DFT results

We ran r2SCAN on rhombohedral ZnCN2 (R-3m, No. 166) and found that its formation energy is -0.12 eV per atom. We ran SG4 on tetragonal TiZn5Sb (P4/mmm, No. 123) and found that its calculated band gap is 0.00 eV.